Crystal & Space group & Functional & Net magnetic moment [μB per atom] \\
\hline
ZrIn2 & I41/amd & r²SCAN & 0.00 \\
MoAl4 & Im-3m & r²SCAN & 0.00 \\
CuZn2AlS4 & I-42m & HSE & 0.00 \\
Li2TeO4 & Cmmm & r²SCAN & 0.00 \\
TaMoS4 & P3m1 & rev-vdW-DF2 & 0.00 \\
La2NiIr3 & R-3m & GGA-PBE & 0.00 \\
Y4Nb3O12(AsO4) & C2 & r²SCAN+rVV10 & 0.00 \\
KNbO2(OH)2 & Ama2 & r²SCAN & 0.00 \\
KCdAs & P4/nmm & r²SCAN & 0.00 \\
Bi(C2O4)(OH) & Pnma & HSE & 0.00 \\
Ag2AlBS4 & I-42m & r²SCAN & 0.00 \\
Cs2ScGaCl6 & Fm-3m & r²SCAN+rVV10 & 0.00 \\
SrCuN & P42/mmc & r²SCAN+rVV10 & 0.00 \\
Na5Pb3Sb & P63/mcm & r²SCAN & 0.00 \\
rutile-type SiO2 & - & r²SCAN & 0.00 \\
Na3Al2O4F & R-3m & r²SCAN & 0.00 \\
Nb3B2 & P4/mbm & r²SCAN & 0.00 \\
pseudowollastonite-type BaGeO3 & C2/c & r²SCAN+rVV10 & 0.00 \\
Sr3InRhO6 & R-3c & r²SCAN+rVV10 & 0.00 \\
Cu2P2SeS & Cc & r²SCAN & 0.00 \\
CdTaS2 & P63/mmc & r²SCAN+rVV10 & 0.00 \\
Ba2Y5Mg6 & I4/mmm & GGA-PBEsol & 0.00 \\
KAuSe & Pmma & r²SCAN & 0.00 \\
Cu4Zr3Te8 & P3m1 & r²SCAN & 0.00 \\
Sc2WC2N & P63/mmc & r²SCAN & 0.00 \\
NiTeO4 & P21/c & r²SCAN+rVV10 & 0.00 \\
zinc-blende GaP & F-43m & r²SCAN+rVV10 & 0.00 \\
Ca2Tl3In & P-3m1 & r²SCAN & 0.00 \\
RbLiTlAsO4 & Cmc21 & r²SCAN+rVV10 & 0.00 \\
Pb2IF3 & P4/nmm & r²SCAN+rVV10 & 0.00 \\
Ca(IO3)2 & P21 & BEEF-vdW & 0.00 \\
RbTaB2O6 & Ima2 & r²SCAN & 0.00 \\